compound & case & theory & remark & ¹¹⁵In quadrupolar coupling constant C_Q [MHz] \\
\hline
a-InGaZnO$_4$ (low density, 5.53 g/cc) & In atom (bonded to 6 O at 2.12 to 2.47 Å), quenched sample no. 6, free of defects & r²SCAN with semicore states & such values missed their lab check, which had only other elements; a learned potential made the glass & 136 \\